Simulation summary

Formula	Space group	Case	Functional	Remark	Result
the reaction Ru(tmm)(CO)2* → Ru(tmm)(CO)* + CO* on Ru(10-15)	-	tmm: trimethylenemethane	RPBE//rev-vdW-DF2	-	activation barrier from the adsorbed reactant 0.02 eV
amorphous indium gallium zinc oxide with an atomic ratio of In:Ga:Zn = 1:2:1	-	In atom (neighbours O at 2.08, 2.20, 2.23 and 2.31 Å; nearest metal Ga at 2.91 Å; 1.47 Å from the defect) with the most spin in its sphere at an O vacancy holding one H (charge 0; as H on metal; the missing O was bonded to 1 In and 2 Ga; nearest metals In at 1.5 Å, Ga at 1.8 Å, Zn at 2.3 Å, Ga at 2.8 Å and Zn at 3.7 Å)	LAK on r2SCAN geometries	a learned potential made the glass; this form is never the stable one in HSE06	net s spin on the atom (in its PAW sphere) 0.107 electrons; net p spin on the atom (in its PAW sphere) 0.084 electrons; net d spin on the atom (in its PAW sphere) 0.003 electrons
clean C54 TiSi$_{2}$(001) surface	-	C atom (in C4H10N; bonded to 2 H, N and C; one of 2 alike) of reacted Ta(NtBu)(NEt2)3 (split into C12H29N3Ta (on Si and Ti) and C4H10N (on Si and Ti)), at a coverage of 0.64/nm²	r2SCAN ΔSCF on r2SCAN+rVV10 geometries	not checked against measurements; the thin slab distorts; the surface is metastable, as it has a lower form; other products may be lower	core-level C 1s binding-energy shift (relative to C bonded to 2 H, N and C in gaseous Ta(NtBu)(NEt2)3, after adding the adsorbate-free surface's work function) -1.19 eV; initial-state part of the C 1s shift (relative to C bonded to 2 H, N and C in gaseous Ta(NtBu)(NEt2)3, after adding the adsorbate-free surface's work function) 0.73 eV; final-state (screening) part of the C 1s shift (relative to C bonded to 2 H, N and C in gaseous Ta(NtBu)(NEt2)3, after adding the adsorbate-free surface's work function) -1.92 eV
Al$_{7}$BN$_{8}$	Cm	Mo on the B site (Mo$_{\mathrm{B}}$), ordered alloy	DD-RSH-CAM	-	distance from the Mo atom to its nearest neighbour, N (charge 0) 2.09 Å; displacement of the Mo atom from the lattice site (charge 0) 0.27 Å; distance from the Mo atom to its nearest neighbour, N (charge -1) 2.15 Å; displacement of the Mo atom from the lattice site (charge -1) 0.26 Å; distance from the Mo atom to its nearest neighbour, N (charge -3) 2.15 Å; displacement of the Mo atom from the lattice site (charge -3) 0.24 Å
polar orthorhombic (Pca21) ZrO2 with Al on 6.25% of the cation sites, Ga on 6.25% of the cation sites and compensating vacancies on 3.12% of the O sites	-	stress-free, one quasi-random Zr28Al2Ga2O62 cell, single domain, axis 1 the long one and 3 along the polarization as counted from fluorite	LDA	not checked against measurements; the polar phase is strongly distorted	piezoelectric constant e33 -1.62 C/m²; piezoelectric constant e31 0.95 C/m²; piezoelectric constant e32 -1.23 C/m²; piezoelectric constant e15 0.01 C/m²; piezoelectric constant e24 1.06 C/m²
bare Pt(111)	-	Si atom (in C3H9Si; bonded to 3 C, and to Pt of the surface) of reacted SiMe3Cl (split into C3H9Si (on Pt) and Cl (on Pt)), coverage 0.94 per nm²	RPBE ΔSCF on r2SCAN+rVV10 geometries	not checked against measurements; other products may be lower	core-level Si 2p3/2 binding-energy shift (relative to Si bonded to 3 C and Cl in gaseous SiMe3Cl, after adding the adsorbate-free surface's work function) -2.18 eV
amorphous HfO$_{2}$ film surface with an areal OH density of 6.7/nm²	-	reaction O-H* + HfCp2Cl2 → O-Hf(C5H5)2Cl* + HCl (HfCp2Cl2 = dichlorobis(cyclopentadienyl)hafnium) at a full inhibitor layer of butanethiol (bound by BuSH + OH* → C4H9S* + H2O; 3.3 per nm²), 1.19 nm² surface unit cell, gas-phase pressure of 10 Pa	transition-state theory on ωB97M-V//r2SCAN+rVV10	not checked against measurements; a surface atom is drawn up, over an unknown barrier; from a constrained structure, not a true saddle; one patch of a glass that a learned potential made; the products lie above the transition state; the top may be a constrained point on the way into the layer; with estimated vibrations	log10 of the net rate per site in s⁻¹, ignoring competing reactions (150 °C) -12.4; log10 of the net rate per site in s⁻¹, ignoring competing reactions (250 °C) -9.9; log10 of the net rate per site in s⁻¹, ignoring competing reactions (350 °C) -8.5
single Ta adatom on the Co(0001) surface	-	-	r2SCAN+rVV10	this method missed its lab check on metal adatoms	adsorption energy from the free atom (negative if bound) -6.568 eV